Computed values

* Mo3Te2SSe3 in Cm: r²SCAN+SOC (remark: doubtful: it includes the strain energy of another functional's geometry) formation energy referenced to the Cm phases of MoSSe and MoTeSe 0.111 meV per atom